Calculated properties

Task: estimate the r2SCAN result for As₁₅Ga₁₅MnTe (space group R3m, no. 160).
Answer: B0 69 GPa